* orthorhombic Mo₂RhAl (space group #47): GAM E_f -0.2 eV/atom
* CaPt3Al2 (space group P6/mmm): DFT (r2SCAN) E_f -1.1 eV/atom
* orthorhombic Hf₂WSi₆ (space group #21): rSCAN E_f -0.4 eV/atom
* tetragonal ordered CsCd₀.₅Mg₀.₅IBr₂ (space group #139): PBEsol+D3 (remark: doubtful: it includes the strain energy of another functional's geometry) E_f -1.8 eV/atom
* tetragonal Li₃NbO₄ (space group #121): optB86b-vdW E_f -2.6 eV/atom
* rhombohedral Mg₂CoCu₃ (space group #166): DFT (PBEsol) E_f 0.0 eV/atom
* Ta2BeCo3 (space group R-3m): r2SCAN+rVV10 (remark: doubtful: it includes the strain energy of another functional's geometry) E_f -0.2 eV/atom
* Ga3BNSb3 (space group Cm): DFT (r2SCAN) E_f 0.1 eV/atom
* AgCuAl2Se4 (space group I-4): DFT (r2SCAN) E_f -0.7 eV/atom
* trigonal CaIrPtO₆ (space group #149): DFT (r2SCAN) E_f -1.3 eV/atom
* tetragonal MgLaPt (space group #129): rVV10 E_f -0.9 eV/atom
* tetragonal TiW₅Si₄ (space group #123): hybrid DFT (HSE06) E_f 0.1 eV/atom
* cubic TaFeCoSi (space group #216): PET-OMat-S (machine-learned potential) E_f -0.4 eV/atom
* tetragonal SrRh₂B₂N (space group #139): DFT (PBEsol) E_f -0.8 eV/atom
* tetragonal HfNb₂Mn₃ (space group #123): PET-OMat-S (machine-learned potential) E_f -0.2 eV/atom
* tetragonal MnPtCu₂ (space group #139): DFT (LDA) (remark: doubtful: it includes the strain energy of another functional's geometry) E_f 0.0 eV/atom
* monoclinic Ag₂SiSe₃ (space group #15): DFT (PBEsol) E_f -0.1 eV/atom
* cubic LuCu₂ (space group #227): MS2 (remark: doubtful: it includes the strain energy of another functional's geometry) E_f -0.2 eV/atom
* Ga2AlB2Sb5 (space group R3m): DFT (PBEsol) E_f 0.2 eV/atom
* orthorhombic Al₆NP₅ (space group #25): PET-OMat-S (machine-learned potential) E_f -0.6 eV/atom
* tetragonal TaNi₆In (space group #123): hybrid DFT (HSE06) E_f -0.2 eV/atom
* monoclinic HfS₂ (space group #14): hybrid DFT (HSE06) (remark: doubtful: it includes the strain energy of another functional's geometry) E_f -1.6 eV/atom
* TiMoAlN (space group P-6m2): DFT (r2SCAN) E_f -0.8 eV/atom
* monoclinic ordered SiTe₁.₅S₀.₅ (space group #5): PET-OMAD-S (machine-learned potential) (remark: doubtful: it relaxed to a cell whose proportions differ from the given one's by over 8%) E_f -0.1 eV/atom